Task: estimate the PBEsol+D3(BJ) result for the (010) surface of HgZn2Te3 in Cc, no. 9 (13.2 Å thick layer).
Answer: valence band maximum below the vacuum level 5.14 eV

Q: What does HISS+SOC give for an isolated sheet of Ag2TeI6 in P-31m, no. 162 (number of layers: 1)?
A: The valence band maximum below the vacuum level is 6.63 eV.

Task: estimate the BLYP result for the (11-20) surface of ULa2O6 in P-3m1 (5.9 Å film).
Answer: valence band maximum below the vacuum level 5.31 eV

Q: What does r²SCAN+D3(BJ)-ATM give for the (110) surface of SrScAgSSe2 in Cmcm, no. 63 (11.5 Å thick layer)?
A: The valence band maximum below the vacuum level is 5.06 eV.

Task: estimate the PBEsol result for the (100) surface of layered antiperovskite Na4OI2 (9.3 Å thick layer).
Answer: valence band maximum below the vacuum level 4.46 eV

Task: estimate the PBEsol result for an isolated sheet of CdI2.
Answer: valence band maximum below the vacuum level 6.29 eV

Task: estimate the HISS+SOC result for the (11-20) surface of In3AlAs2Sb2 in P3m1 (6.6 Å film).
Answer: valence band maximum below the vacuum level 5.52 eV

Task: estimate the r²SCAN+SOC result for the (10-11) surface of Li2CaAg2As2 in R-3m, no. 166 (3.7 Å thick layer).
Answer: valence band maximum below the vacuum level 3.47 eV

Task: estimate the LDA result for an isolated sheet of Y2CI2 in R-3m, no. 166 (2-layer slab).
Answer: valence band maximum below the vacuum level 5.30 eV

Task: estimate the HISS result for the (100) surface of Cs2TeCl4Br2 in I4/mmm, no. 139 (3.8 Å thick layer).
Answer: valence band maximum below the vacuum level 6.99 eV

Q: What does HSEsol+SOC give for the (110) surface of CaCuAs in I41md, no. 109 (7.2 Å thick layer) (remark: doubtful: this k-mesh is coarse for a metal)?
A: The valence band maximum below the vacuum level is 4.38 eV.

Q: What does HSE06 give for the (11-20) surface of Pb3Sn2Se4Te in R3m, no. 160 (6.5 Å thick layer)?
A: The valence band maximum below the vacuum level is 4.71 eV.

Task: estimate the rVV10 result for an isolated sheet of InPbClI2 in Cmcm, no. 63 (3-layer slab).
Answer: valence band maximum below the vacuum level 5.50 eV

Task: estimate the HSE06 result for the (100) surface of MgTl2SiTe4 in I-42m, no. 121 (4.2 Å thick layer).
Answer: valence band maximum below the vacuum level 5.73 eV

Q: What does r²SCAN give for an isolated sheet of Re2SSeTe2?
A: The valence band maximum below the vacuum level is 5.16 eV.

Q: What does HSE06 give for the (110) surface of Sr3CaS4 in P4/mmm (11.8 Å film)?
A: The valence band maximum below the vacuum level is 5.19 eV.

Task: estimate the BEEF-vdW result for the (11-20) surface of Ba2AuP in R3m, no. 160 (11.4 Å thick layer).
Answer: valence band maximum below the vacuum level 3.13 eV

Task: estimate the HSE06 result for the (10-11) surface of Li6UO6 in R-3m, no. 166 (10.3 Å thick layer).
Answer: valence band maximum below the vacuum level 5.72 eV

Q: What does LDA give for the (001) surface of KCl3 in P-1, no. 2 (22.8 Å thick layer)?
A: The valence band maximum below the vacuum level is 7.23 eV.

Q: What does HISS give for the (10-10) surface of UBi2O6 in P-3m1, no. 164 (10.0 Å thick layer)?
A: The valence band maximum below the vacuum level is 7.30 eV.

Task: estimate the HSE06 result for selenium incorporated on the iodine sublattice (Se_I) (next to 1 Bi, 4 I, 4 O and 4 Y) in a sheet of YBiO2I2 (substitution level 1/8) (remark: doubtful).
Answer: valence band maximum below the vacuum level 6.82 eV

Q: What does r²SCAN give for the (110) surface of InCu3O2 in Cmce, no. 64 (9.2 Å thick layer)?
A: The valence band maximum below the vacuum level is 4.67 eV.

Task: estimate the r²SCAN result for neutral antisite tellurium on the selenium sublattice (Te_Se) (site 2 of 2) in a sheet of Mo4S5Se2Te (36 atoms per supercell) (remark: doubtful).
Answer: valence band maximum below the vacuum level 5.41 eV

Q: What does SG4 give for a neutral missing silicon atom (V_Si) in a sheet of SiAsS (36 atoms per supercell)?
A: The valence band maximum below the vacuum level is 5.40 eV.